DFT results

We ran LAK + Landauer transport on N at the Σ19 (116)[1-10] symmetric tilt grain boundary in bcc Mo (interstitial, 3.27 solute atoms per nm²) (remark: the same calculation in r2SCAN missed its lab check on pure metals' clean boundaries; may not be converged; the boundary changed form in its last relaxation) and found that its excess specific resistance relative to the clean boundary is 0.14 fΩ m², its specific resistance (resistance × area) is 1.04 fΩ m², its 1 − T̄ (T̄ = mean electron transmission probability) is 55.3 % and its Landauer–Büttiker conductance per unit area is 0.5335 ×10¹⁵ S/m².
When the reaction [C4H11O3P]* + Ru(tmm)(CO)3 → [C4H11O3P]Ru(tmm)(CO)2* + CO (Ru(tmm)(CO)3 = tricarbonyl(trimethylenemethane)ruthenium) at a full inhibitor layer of butylphosphonic acid (bound by BuPO3H2 + OH* → PC4H10O3* + H2O; 3.3 per nm²) on amorphous HfO2 with 6.7 OH per nm² (1.19 nm² cell) is calculated with r2SCAN+rVV10 (remark: one patch of a glass that a learned potential made), the reacting Ru···O separation at the transition state is 2.69 Å and the reacting Ru···C separation at the transition state is 2.83 Å.
When MoOCl4 adsorbed on a full inhibitor layer of (dimethylamino)trimethylsilane (bound by SiMe3(NMe2) + H* → SiC3H9* + C2H7N; 2.8 per nm²), less one molecule per cell, on amorphous SiO₂ with 4.1 OH/nm² (1.45 nm² cell, gas at 10 Pa) is calculated with transition-state theory on rev-vdW-DF2//r2SCAN+rVV10 (remark: not checked against measurements; one patch of a glass that a learned potential made; the slab has a lower form; with estimated vibrations), the log10 θeq of the intact molecule at 400 °C, neglecting reactions is -9.5.
When the formation of HCO* and OH* from HCOOH* on ruthenium (0001) precovered with CO at an areal density of 9.8 × 10¹⁴ cm⁻² (1.02 nm² cell) is calculated with harmonic transition-state theory on optB88-vdW//rev-vdW-DF2 (remark: the same calculation in rev-vdW-DF2 missed its lab check on clean surfaces' barriers; the barrier may be too high, as the path starts above the reactants' lowest state; any barrier to entering the layer is left out), the log10(reaction probability per collision from the gas) at 300 °C, site blocking by the layer ignored is -3.7.
When SO₂ on Si(100)-(2×1) with each dimer atom capped by a single Cl (coverage 0.85 per nm², intact) is calculated with RPBE-D3//r2SCAN+rVV10 (remark: not checked against measurements; at best metastable, as a reacted form is lower in r2SCAN+rVV10), the E_slab+ads − E_slab − E_ads,free is -0.16 eV.
We ran ωB97M-V//r2SCAN+rVV10 on Cl2 adsorbed on amorphous InGaZnO4 with 6.9 OH per nm² (coverage 0.86 per nm², intact) (remark: not checked against measurements; one small patch, and a learned potential made the glass; the surface is metastable, as it has a lower form) and found that its E_slab+ads − E_slab − E_ads,free is -0.37 eV.